Simulation summary

When Sn<sub>3</sub>Ti<sub>2</sub>SSe<sub>9</sub> (space group P1, no. 1) is calculated with rVV10, the a is 3.762 Å, the length of lattice vector b is 7.089 Å and the length of lattice vector c is 14.73 Å.
When VCo<sub>3</sub> intermetallic (space group Pm-3m, no. 221) is calculated with optB86b-vdW, the electronic density of states near the Fermi level (within about 0.4 eV) is 1.013 states/eV per atom.
We ran SG4 on Mg5HfAu6 (space group C2/m) (remark: doubtful: it includes the strain energy of another functional's geometry) and found that its E<sub>f</sub> is -0.55 eV atom⁻¹.
When an isolated sheet of Ga<sub>2</sub>TeS is calculated with HSE12s, the calculated width of the largest electronic gap close to E<sub>F</sub> is 2.124 eV and the calculated HOMO-LUMO energy gap ΔE<sub>HL</sub> is 2.124 eV.
When a (110)-oriented surface of HfPd<sub>2</sub>In intermetallic (space group P4/mmm, no. 123) (9.5 Å film) is calculated with r²SCAN, the electronic density of states near the Fermi level (within about 0.2 eV) is 0.514 states/eV per atom.
When a (110)-oriented surface of CoPtNi<sub>3</sub> intermetallic (space group I4mm, no. 107) (7.3 Å film) is calculated with GGA-PBEsol, the electronic density of states near the Fermi level (within about 0.2 eV) is 1.434 states/eV per atom, the spin polarisation in the vicinity of the Fermi level is -68.40 % and the maximum spin magnetic moment on a single atom is 1.935 μ_B.
We ran r²SCAN+rVV10 on the Cr<sub>Al</sub> defect in alpha-AlAgO<sub>2</sub> (1 in 16) and found that its total spin magnetic moment of the cell is 3 μ_B and its maximum spin magnetic moment on a single atom is 2.552 μ_B.
When Rh3Ni7 (space group C2/m) is calculated with r²SCAN, the electronic density of states near the Fermi level (within about 0.2 eV) is 1.095 states/eV per atom, the spin polarisation in the vicinity of the Fermi level is -65.90 % and the maximum spin magnetic moment on a single atom is 0.935 μ_B.